Computed values

Compound	System	Method	Remark	ALD window upper limit (scan range 50–400 °C) [°C]
Rh thermal ALD on Rh(100) with Rh(acac)(COD) as the precursor and H₂O as the co-reactant	doses: 10 Pa for 2 s then 100 Pa for 10 s, with 5 s purges, acac: acetylacetonate, cod: 1,5-cyclooctadiene	a mean-field microkinetic model on rev-vdW-DF2 (worse than guessing on published processes)	this model missed its lab check; the model has no sink for the precursor's carbon, so any that stays limits growth; no sign that the precursor is stable; saturation is unsure, as dense layers rebuild the surface; rests on which adsorbates are assumed to crowd each other; the precursor may go on decomposing, so the real window may end far lower; the film may be impure	400
thermal ALD of Ir on Ir(111) from Ir(hfac)(CO)2, then N2H4	doses: 10 Pa for 2 s then 100 Pa for 10 s, with 5 s purges, hfac: hexafluoroacetylacetonate	a mean-field microkinetic model on r²SCAN+rVV10//rev-vdW-DF2 (worse than guessing on published processes)	this model missed its lab check; the model has no sink for the precursor's carbon, so any that stays limits growth; no sign that the precursor is stable	400
PtF₆/NH₃ thermal ALD process for Pt on Pt(111)	doses: 10 Pa for 2 s then 100 Pa for 10 s, with 5 s purges	a mean-field microkinetic model on optB88-vdW//rev-vdW-DF2 (worse than guessing on published processes)	this model missed its lab check; saturation is unsure, as dense layers rebuild the surface	175
thermal ALD of Ru on Ru(10-11) from Ru(EtCp)(dmpd), then O3	doses: 10 Pa for 2 s then 100 Pa for 10 s, with 5 s purges, dmpd: 2,4-dimethylpentadienyl	a mean-field microkinetic model on rev-vdW-DF2 (worse than guessing on published processes)	this model missed its lab check; the model has no sink for the precursor's carbon, so any that stays limits growth; no sign that the precursor is stable; saturation is unsure, as dense layers rebuild the surface; rests on which adsorbates are assumed to crowd each other; the precursor may go on decomposing, so the real window may end far lower; the film may be impure	400
thermal ALD of Cu on Cu(111) from Cu(hfac)2, then SiH(CH3)3	doses: 10 Pa for 2 s then 100 Pa for 10 s, with 5 s purges, hfac: hexafluoroacetylacetonate	a mean-field microkinetic model on optB88-vdW//rev-vdW-DF2 (worse than guessing on published processes)	this model missed its lab check; the precursor already loosens a ligand as it lands; the model has no sink for the precursor's carbon, so any that stays limits growth; no sign that the precursor is stable	100